clean Si0.25Ge0.75(001)-2×1, band of the antisymmetric Ge-H stretch of GeH3 bonded to Si (one mode per cell) at the reacting site after the step GeH4(g) → GeH3* + H* (at the two atoms of one dimer (bare Si and bare Si)), A<sub>cell</sub> = 2.5 nm²
functional: rev-vdW-DF2
remark: the product may have lower forms
average length of the stretching bonds: 1.542 Å

C in Fd-3m, As<sub>i</sub>, +2 charge state with 1 unpaired e⁻
functional: HSE06 (partly with r²SCAN force constants) + T-matrix
remark: not checked against measurements; leaves out scattering by the defect's spin or reorientation; from a small supercell, whose images affect the defect strongly
frequency of resonant phonon scattering: 6.5 THz